Calculated properties

an O vacancy near the interface of HfO2 on Si(001), 6.5 Å into the amorphous HfO2 from interface 1, the upper (001) face of Si against HfO2 by HSE06 (remark: one site in one model; one charge is only metastable; this method missed its lab check) => E_t − E_v (+1/0), Si 1.37 eV
O vacancy near the interface of HfO2/SiO2 on the Si(001) substrate, depth 1.8 Å into a-HfO2 from the second SiO2–HfO2 interface (interface 3), bonded to 3 Hf by HSE06 (remark: one site in one model; one charge is only metastable; the glass itself may hold the carrier; this method missed its lab check) => E_t − E_v (+1/0), Si 1.21 eV, trap depth below the Si conduction band, +1/0 transition -0.09 eV, +1/0 trap level above the valence band edge of amorphous HfO2 4.43 eV, (+1/0) charge transition level below the CBM of amorphous HfO2 1.12 eV, +1/0 trap level above the valence band edge of amorphous SiO2 5.07 eV, (+1/0) charge transition level below the CBM of amorphous SiO2 2.40 eV
O vacancy with added OH near the interface of SiO2 on Si(001) (model 2), depth in Si = 0.8 Å, relative to interface 1 by HISS (remark: one site in one model; a metastable level in HSE06; a lower structure may be missing; the same calculation in HSE06 missed its lab check) => E_t − E_v (0/-1), Si 1.25 eV
O vacancy near the interface of Hf0.5Zr0.5O2/SiO2 on the Si(001) substrate, 4.6 Å into the amorphous Hf0.5Zr0.5O2 from interface 2, the first interface of SiO2 with Hf0.5Zr0.5O2, at a site bonded to 2 Hf + 1 Zr by r²SCAN (remark: one site in one model; one charge is only metastable; the glass itself may hold the carrier; a nearby site is lower; a lower state of another sort isn't counted; not converged with the cell's size; a lower structure may be missing; the same calculation in HSE06 missed its lab check) => E_t − E_v (+2/0), Si 0.97 eV
Si4O5N2 on Si(001), Si dangling bond (backed by three Si, a model of the Pb1 centre) with As in place of the Si near the interface, depth in Si = 1.1 Å, relative to interface 2 by HSE06 (remark: one site in one model; one charge is only metastable; this method missed its lab check) => E_t − E_v (+2/+1), Si -0.33 eV, E_t − E_v (+2/0), Si -0.60 eV, E_t − E_v (+1/0), Si -0.87 eV
interstitial H near the interface of Si3N4 on Si(111), 0.6 Å into the amorphous Si3N4 from interface 1, bonded to 1 N at charge +1, bonded to 1 Si at charge -1 by HSE06 (remark: one site in one model; one charge is only metastable; its rebonding leaves an atom further out short of a bond; its depth differs with its charge; this method missed its lab check) => E_t − E_v (+1/0), Si 3.44 eV, trap depth below the Si conduction band, +1/0 transition -2.31 eV, +1/0 trap level above the valence band edge of amorphous Si3N4 4.93 eV, (+1/0) charge transition level below the CBM of amorphous Si3N4 -0.48 eV
O interstitial near the Si(001) interface with Si2N2O, depth of 4.4 Å in amorphous Si2N2O from interface 1, 2 Si neighbor(s) in charge state 0, 3 Si neighbor(s) in charge state -2 by TASK (remark: one site in one model; one charge is only metastable; not converged with the cell's size; the same calculation in HSE06 missed its lab check) => E_t − E_v (-1/-2), Si -0.03 eV
H interstitial near the interfaces of a ZrO2/SiO2/Si(001) gate stack, interface 2 (first one between SiO2 and ZrO2), 2.4 Å into a-ZrO2, bonded to 1 O (charge +1) or 2 Zr (charge -1) by HSE06 (remark: one site in one model; not converged with the cell's size; this method missed its lab check) => E_t − E_v (+1/-1), Si 0.73 eV, trap depth below the Si conduction band, +1/-1 transition 0.40 eV, +1/-1 trap level above the valence band edge of amorphous SiO2 4.19 eV, (+1/-1) charge transition level below the CBM of amorphous SiO2 3.28 eV, +1/-1 trap level above the valence band edge of amorphous ZrO2 3.86 eV, (+1/-1) charge transition level below the CBM of amorphous ZrO2 1.21 eV
an O vacancy near the interface of Al2O3 on Si(001), 2.3 Å into the amorphous Al2O3 from interface 2, the lower (001) face of Si against Al2O3, at a site bonded to 3 Al by TASK (remark: one site in one model; one charge is only metastable; includes a wider rearrangement of the stack; the same calculation in HSE06 missed its lab check) => E_t − E_v (+1/0), Si 1.24 eV